First-principles data

compound; symmetry; case; theory; remark; surface formation energy [J/m2]
rhombohedral ZnAlAsSe; R3m; (11-20) face; r²SCAN; -; 0.64
Ba4Ce2In2O11; Pm; (12-1) surface; r²SCAN; may be polar; 0.90
orthorhombic Pd2Sb; Cmc2_1; (130) face; r²SCAN; -; 0.93
rhombohedral SrBiFeTiO6; R3; (01-12) face; r²SCAN; -; 1.03
Zn2GeTe4; I-42m; (101) surface; r²SCAN+rVV10; -; 0.40
Tm2TeO6; P42/mnm; (201) surface; r²SCAN; -; 1.53
rhombohedral HgZnSeS; R3m; (10-14) face; r²SCAN; -; 0.38
orthorhombic Fe3Al2Si4; Cmcm; (112) face, no spin; r²SCAN; -; 2.02
SrGa12O19 magnetoplumbite; -; (10-12) face; r²SCAN+rVV10; -; 1.73
chalcopyrite-type CuPN2; -; (213) face; r²SCAN+rVV10; may be polar; 1.89
cubic Rh4SnSb12; Im-3; (110) face; r²SCAN; -; 0.75
trigonal CaMg2Bi2; P-3m1; (20-21) face; r²SCAN; -; 0.54
orthorhombic BaY2S4; Pnma; (101) face; r²SCAN; -; 0.75
tetragonal Zr2Ga; I4/mcm; (101) face; r²SCAN; -; 1.80
monoclinic Mg2NiTa2O8; C2/c; (100) face; r²SCAN; -; 1.12
Bi3Te2Se2; C2/m; (20-1) surface; r²SCAN+rVV10; -; 0.24
tetragonal Ag2AlBS4; I-4; (101) face; r²SCAN+rVV10; -; 0.53
monoclinic Zr6Mn7; C2/m; (001) face; r²SCAN+rVV10; -; 2.15
tetragonal Zr4AlGe; I422; (112) face; r²SCAN; -; 1.92
rhombohedral Fe2(SO4)3; R-3; (01-12) face; r²SCAN+U; -; 0.38
hexagonal InTi3N2; P6_3/mmc; (20-23) face; r²SCAN; -; 1.71
hexagonal LaAu2Al3; P6/mmm; (10-10) face; r²SCAN; -; 1.14
triclinic LiGeTe2; P-1; (011) face; r²SCAN; -; 0.15
Mn3Fe; Pmmm; (100) surface; r²SCAN+rVV10; -; 2.07